According to r2SCAN, from the Fermi surface, Pd5B2 in C2/c, #15 has a ⟨ωp⟩ of 4.20 eV.

At the r2SCAN+rVV10 level, Rb3BN2 in Pnnm, #58 shows a net magnetic moment μ of 0.00 μB/atom.